DFT results

Compound; Case; Theory; Remark; Result
pristine Ru(0001); Ru atom (bonded to 5 C, and to 4 Ru of the surface) of intact adsorbed (benzene)(1,3-cyclohexadiene)ruthenium, coverage = 0.99/nm2; RPBE ΔSCF on r2SCAN+rVV10 geometries; "not checked against measurements; partly dissociated, with a bond stretched by over 18%; less sure for a transition metal in a compound"; core-level Ru 3d5/2 binding-energy shift (relative to Ru bonded to 10 C in gaseous Ru(C6H6)(chd), after adding the adsorbate-free surface's work function) -0.64 eV
pristine Rh(111); "Ru atom (in C5H5Ru; bonded to 5 C, and to 3 Rh of the surface) of reacted RuCp2 (split into C5H5Ru (on Rh) and C5H5 (on Rh)), coverage = 1.01/nm2"; RPBE ΔSCF on r2SCAN+rVV10 geometries; "not checked against measurements; other products may be lower; less sure for a transition metal in a compound"; core-level Ru 3d5/2 binding-energy shift (relative to Ru bonded to 10 C in gaseous RuCp2, after adding the adsorbate-free surface's work function) -1.00 eV